DFT results

G-phase Al₁₆Co₇Ti₆ | MACE-MPA-0 (machine-learned potential) | E_form -0.52 eV/atom
MgAg2SnSe4 (I-42m) | LDA (remark: doubtful: it includes the strain energy of another functional's geometry) | E_form -0.40 eV/atom